First-principles data

When a cubic Cu3VS4(100)/orthorhombic Bi2SiO5(100) stack is calculated with r²SCAN+rVV10 with HSE06 band edges, the VBO (Cu3VS4 relative to Bi2SiO5) is 1.79 eV.
We ran r²SCAN+rVV10 on cubic ZnSe(110) on a hexagonal CaIn2P2(10-10) substrate and found that its work of separation is 0.62 J/m^2, its minimum interfacial distance is 2.32 Å and its interface dipole (ID) is 0.96 eV.
When the amorphous-SiO2/mostly crystalline HfO2 interface with an oxide layer of Bi and Ca in a 50:50 ratio is calculated with r²SCAN with HSE06's opening (remark: a learned potential made the glass), the theoretical slab band-gap energy is 4.305 eV.
We ran r²SCAN+rVV10 with HSE06 band edges on tetragonal BaSrTi2O6(110) [perovskite (100)] covered by face-centered cubic Pd(100) (remark: this method failed a lab check: a barrier's change between two metals on one substrate) and found that its n-type barrier height is 0.53 eV and its p-type barrier height is 2.78 eV.
When F-43m CdS(110) on F-43m CdSe(110) is calculated with r²SCAN+rVV10, the work of separation is 1.02 J/m^2, the minimum distance across the interface is 2.55 Å and the interfacial dipole step Δ_dip is -0.09 eV.
When Pmmn Cu3Al(100) on P-3m1 TiS2(0001) is calculated with r²SCAN+rVV10, the minimum interfacial distance is 2.25 Å and the interface dipole (ID) is -0.94 eV.
When amorphous HfSiO4 with an AuSc overlayer is calculated with r²SCAN with HSE06 band edges (remark: a learned potential made the glass; doubtful), the p-type barrier height is 5.016 eV.
When P42/ncm AuBr(001) on P-3m1 SrMg2As2(10-11) is calculated with r²SCAN+rVV10 with HSE06 band edges, the VBO (AuBr relative to SrMg2As2) is -1.64 eV and the CBO (AuBr relative to SrMg2As2) is -0.99 eV.
We ran r²SCAN with hybrid band edges on the amorphous Dy0.7Ge0.3O1.65–4H-SiC interface (remark: a learned potential made the glass; 4f levels left out) and found that its valence band discontinuity (hole barrier) is 2.338 eV.
We ran r²SCAN+rVV10 on the Bi(0001)/monolayer PtS2 junction and found that its unrelaxed work of separation W_sep is 0.324 J/m^2, its equilibrium interlayer distance d_eq is 2.972 Å, its WF of the contact is 4.232 eV and its change in E_vac after adding the 2D layer is 0.553 eV.
When monolayer GaTe on TiTe2 is calculated with r²SCAN+rVV10, the unrelaxed work of separation W_sep is 0.228 J/m^2, the equilibrium interlayer distance d_eq is 3.77 Å, the WF of the contact is 5.021 eV and the change in E_vac after adding the 2D layer is -0.203 eV.
We ran r²SCAN+rVV10 on rhombohedral PdCoO2(01-12) on a TaN(10-10) (P-6m2) substrate and found that its work of separation is 2.65 J/m^2, its minimum interfacial distance is 1.99 Å and its ΔΦ (PdCoO2 relative to TaN) is -0.29 eV.
When amorphous ZrO2 with a crystalline WZrC2 overlayer is calculated with r²SCAN (remark: a learned potential made the glass; this method failed its lab check), the effective work function of the metal on the dielectric is 3.874 eV.
When a chalcopyrite MgGeP2(110)/tetragonal AgAlSe2(110) stack is calculated with HSE06 (remark: not checked against measurements), the VBO (MgGeP2 relative to AgAlSe2) is 0.24 eV and the CBO (MgGeP2 relative to AgAlSe2) is 0.01 eV.
We ran r²SCAN on NiSi(101)/Si(111) contact with Sn dopant atoms on interfacial Si sites (1.95×10¹⁴ per cm²) (remark: an idealized interface; this method failed its lab check) and found that its E(Si site, bulk NiSi) − E(main interface site) is 1.06 eV.
When tetragonal TaMoN(001) on a cubic PtAl(100) substrate is calculated with r²SCAN+rVV10, the work of separation is 1.75 J/m^2, the minimum interfacial distance is 2.10 Å and the ΔΦ (TaMoN relative to PtAl) is -1.84 eV.